DFT results

1. (010) AlB2GaP4 surface (space group Cm), 8.7 Å film: vdW-DF-cx (remark: doubtful: it includes the strain energy of another functional's geometry) surface formation energy 1.13 J m-2
2. GeS (germanium monosulfide) (space group Amm2), point defect Ga_Ge (4-fold site), 1 in 12: rVV10 substitution energy 0.14 eV
3. Mg2Si (magnesium silicide) (space group Pnma), point defect Sn_Si, 1 in 16: MS-PBEl electronic density of states near the Fermi level (within about 0.4 eV) 0.188 states/eV per atom
4. Y2PdGe2 (space group P4/mbm): PBEsol elastic modulus C33 165.4 GPa, elastic modulus C44 77.84 GPa, isotropic Poisson ratio (VRH) 0.294, longitudinal sound velocity vl (polycrystalline) 4.814 km s⁻¹, isotropic aggregate VS 2.598 km s⁻¹, Debye temperature ΘD from the average sound velocity 318.3 K
5. CN4NbZr4 (space group R-3m), neutral point defect B_i, 30-atom cell: HSE06 electronic density of states near the Fermi level (within about 0.4 eV) 0.251 states/eV per atom
6. Cu2MnS4Si (space group I-42m): PBEsol+DMFT max. long-lived d moment (PM state) 4.729 μ_B, max. d-shell μ_inst 4.759 μ_B
7. Al6Co5Fe (space group Cmmm): PBEsol softest optical mode frequency at q = 0 (negative if unstable) 168.7 1/cm
8. IrMgRhTi (space group F-43m), neutral point defect V_Ir, 32-atom cell: r2SCAN average outward movement of the atoms coordinating the defect site -0.052 angstrom, greatest distance moved by any host atom 0.107 angstrom
9. AsClS (space group P3m1): rVV10 elastic modulus C33 36.10 GPa, elastic modulus C44 10.57 GPa, isotropic Poisson ratio (VRH) 0.283
10. KNaNbS6Ta (space group P1): PBEsol average nearest-neighbor distance around Ta (CN = 5) 2.365 angstrom
11. Co5Rh3Ru4 (space group P3m1), point defect Pt_Co (site 5 of 5), 20% Pt: PBEsol a-axis length 2.654 angstrom, unit cell dimension c 24.94 angstrom, doped-site bond distance d_avg, averaged over the 12 nearest neighbours 2.707 angstrom, atomic volume change ΔΩ/Ω0 3.362 %
12. Sc6Te2Zn (space group P-62m), point defect Hf_Sc (12-fold site), 1 in 18: r2SCAN electronic density of states near the Fermi level (within about 0.4 eV) 0.975 states/eV per atom
13. ScZn8Zr3 (space group P3m1), point defect Hf_Zr (next to 12 Zn and 4 Zr), 1 in 9: PBEsol substitution energy 0.23 eV
14. Ag5Al4Cu (space group Pm), neutral point defect Ag_Al (site 4 of 4), 40-atom cell, from the pure elements: PBEsol defect formation energy 0.28 eV
15. Ag2Br6GeSn (space group R3), neutral point defect H_i, 40-atom cell, from the pure elements: HSE06 (remark: doubtful: it includes the strain energy of another functional's geometry) defect formation energy 1.76 eV
16. (100) BaGePRh2 surface (space group I4mm), 8.0 Å film: PBEsol surface formation energy 1.29 J m-2
17. Al2Co3Cu (space group P4mm), neutral point defect V_Al (next to 4 Al, 6 Co and 4 Cu), 24-atom cell, from the pure elements: PBEsol defect formation energy 2.47 eV
18. MnNi3 (space group P63/mmc), point defect Cd_Mn, 1 in 6: r2SCAN+rVV10 electronic density of states near the Fermi level (within about 0.4 eV) 0.703 states/eV per atom, spin polarization near EF -48.09 %, total spin magnetic moment of the cell 29.86 μ_B, largest on-site spin moment 3.675 μ_B
19. Mo5Ti3 (space group Im-3m): r2SCAN mean atomic volume 15.6 Å³ per atom
20. (010) AlAuCaSr surface (space group Amm2), 8.7 Å film: BLYP electronic density of states near the Fermi level (within about 0.2 eV) 0.806 states/eV per atom
21. CdHg2SeTe2 (space group Cmc21): r2SCAN a-axis length 13.63 angstrom, b-axis length 7.857 angstrom, unit cell dimension c 7.454 angstrom, D_calc 7.055 g/cm³, mean nearest-neighbour (NN) spacing 2.730 angstrom, shortest interatomic distance d_min 2.660 angstrom
22. Ba3Sr2Ca (space group Cmmm), (100) surface, 16.6 Å film: HSE06 (remark: doubtful) electronic density of states near the Fermi level (within about 0.2 eV) 1.086 states/eV per atom
23. CaH6RuSr (space group F-43m): SevenNet-0 (machine-learned potential) Hill shear modulus 21.94 GPa, isotropic Young's modulus in the Voigt–Reuss–Hill (VRH) scheme 58.21 GPa, maximum zone-centre vibrational frequency of the computational cell 1772 1/cm, enthalpy of mixing ΔH_mix from the Fm-3m end members Sr2RuH6 and Ca2RuH6 3.536 meV per atom, isotropic Poisson ratio (VRH) 0.326, longitudinal sound velocity vl (polycrystalline) 4.750 km s⁻¹
24. N4TaZr4 (space group I4/m), neutral point defect Ta_Zr, 36-atom cell: r2SCAN+SOC electronic density of states near the Fermi level (within about 0.4 eV) 0.298 states/eV per atom
25. (100) B2Cr2Ni surface (space group Immm), 10.6 Å film: r2SCAN electronic density of states near the Fermi level (within about 0.2 eV) 0.696 states/eV per atom
26. (001) inverse perovskite Ba3OSi surface, 11.1 Å film: PBEsol E_vac − E_CBM 1.64 eV
27. AlGa3In2P6 (space group Pm), point defect Zn_Ga (site 2 of 3), 1 in 6: HSE06 calculated maximum gap around the Fermi energy 1.941 eV, calculated HOMO-LUMO gap 0.000 eV
28. Cs2MnSnTe4 (space group P-1), Cu substituting for Mn, 1 in 4: HSE06 (remark: doubtful: the moment doesn't fit the electron count, so bands are partly filled on this k-mesh) calculated maximum gap around the Fermi energy 1.249 eV, calculated HOMO-LUMO gap 0.000 eV, total spin magnetic moment of the cell 15 μ_B, largest on-site spin moment 4.602 μ_B
29. Mn3N2 (manganese(II) nitride) (space group P4/mmm), point defect O_N, 1 in 16: r2SCAN electronic density of states near the Fermi level (within about 0.4 eV) 0.315 states/eV per atom, spin polarization near EF -0.18 %, total spin magnetic moment of the cell 0.177 μ_B, largest on-site spin moment 3.681 μ_B
30. O10Sr4Ti3 (space group I4/mmm), point defect Ga_Ti (site 2 of 2), 16.7% Ga: PBEsol0 (remark: doubtful) largest on-site spin moment 0.089 μ_B
31. In2SnSiO6 (space group P31m): HSE06 50th-percentile optical transition energy 9.678 eV, enthalpy of mixing ΔH_mix from the P-31m end members InSiO3 and InSnO3 -17.45 meV per atom
32. Ga6Te4SeS, neutral Te vacancy (site 4 of 4) in a sheet, 60-atom cell: HISS calculated maximum gap around the Fermi energy 1.802 eV, calculated HOMO-LUMO gap 1.802 eV